Calculated properties

Compound  Space group  Functional  Result
K8CaSe6  I-42m  r2SCAN+rVV10  nearest neighbours (Se–Se) 2.81 Å; nearest neighbours (Ca–Se) 2.91 Å; nearest neighbours (K–Se) 3.29 Å
hexagonal Mn6Si2B  P-62m, #189  DFT-r2SCAN  nearest neighbours (Mn–B) 2.17 Å; nearest neighbours (Mn–Si) 2.47 Å
Na2CaHfH8  I-4  DFT-r2SCAN  nearest neighbours (Hf–H) 1.96 Å; nearest neighbours (Na–H) 2.14 Å; nearest neighbours (Ca–H) 2.28 Å
orthorhombic YAuGeTe3  Cmcm, #63  r2SCAN+rVV10  nearest neighbours (Au–Te) 2.78 Å; nearest neighbours (Au–Ge) 2.91 Å; nearest neighbours (Y–Te) 3.08 Å
orthorhombic MgNi2Ir  Cmmm, #65  DFT-r2SCAN  nearest neighbours (Mg–Ni) 2.59 Å; nearest neighbours (Ni–Ir) 2.59 Å
hexagonal Dy3(SeO3)4F  P63mc, #186  DFT-r2SCAN  nearest neighbours (Se–O) 1.69 Å; nearest neighbours (Dy–O) 2.32 Å; nearest neighbours (Dy–F) 2.33 Å
tetragonal HfCo2Si2  I4/mmm, #139  DFT-r2SCAN  nearest neighbours (Co–Si) 2.22 Å; nearest neighbours (Hf–Si) 2.86 Å
orthorhombic Pa2O5H2  Cmmm, #65  DFT-r2SCAN  nearest neighbours (H–H) 0.74 Å; nearest neighbours (Pa–O) 2.10 Å
La2AuZn  Pmma  DFT-r2SCAN  nearest neighbours (La–Zn) 3.19 Å; nearest neighbours (La–Au) 3.20 Å
ThS2  Fm-3m  DFT-r2SCAN  nearest neighbours (Th–S) 2.89 Å
Mg3In  R-3m  DFT-r2SCAN  nearest neighbours (Mg–In) 3.13 Å; nearest neighbours (Mg–Mg) 3.14 Å
PbPdBr5  C2/c  r2SCAN+rVV10  nearest neighbours (Pd–Br) 2.46 Å; nearest neighbours (Pb–Br) 3.05 Å